DFT results

| crystal | symmetry | method | result |
|---|---|---|---|
| Zn17Lu2 | R-3m | DFT-PBE | total magnetic moment per atom 0.00 μB per atom |
| SnInLi | P63mc | DFT-r2SCAN | total magnetic moment per atom 0.00 μB per atom |
| Tc2AcLiO6 | R-3 | DFT-r2SCAN | maximum atomic magnetic moment μ_max 1.50 μ_B; μ_0M_s 0.00 T; energetic preference for ferromagnetism over the lowest-lying alternative ordering -296 meV per magnetic atom |
| layered lithium niobite | - | DFT-r2SCAN | total magnetic moment per atom 0.00 μB per atom |